Simulation summary

With r2SCAN, we obtain for Ti4AlC3 [P63/mmc, no. 194] a work of adhesion to Ru(0001) by r2SCAN of 4.90 J/m² and a wetting ratio with Ru(0001) by r2SCAN of 0.871. With r2SCAN+rVV10, we obtain for P-3m1 SrZn2P2(0001) on Fm-3m Cs2TeCl6(111) a work of separation of 0.310 J/m², a shortest distance across of 2.97 Å and an interface dipole of 0.993 eV.